DFT results

Li-Rh-Ga compound Li2RhGa in F-43m by DFT-r2SCAN -> theoretical density 5.91 g cm⁻³, formation energy ΔE_cp relative to the most competing phases -45 meV/atom, cohesive energy 3.35 eV atom⁻¹, D(E_F) 0.31 per eV per atom
titanium chromium germanide Ti4Cr2Ge5 in Ibam by DFT-PBEsol -> theoretical density 6.92 g cm⁻³, formation energy ΔE_cp relative to the most competing phases -4 meV/atom, D(E_F) 0.69 per eV per atom
cubic SrTiO3 by r2SCAN+rVV10 -> theoretical density 5.15 g cm⁻³ [experimental value: density = 5.1 g/cm³ (cubic, 298 K)]
mu-Nb6Fe7 in R-3m by DFT-r2SCAN -> theoretical density 8.37 g cm⁻³, formation energy ΔE_cp relative to the most competing phases -6 meV/atom, cohesive energy 5.51 eV atom⁻¹, D(E_F) 0.80 per eV per atom